compound & symmetry & method & E$_{form}$ [eV/atom] \\
\hline
VSCl & I41md & r²SCAN+rVV10 & -1.27 \\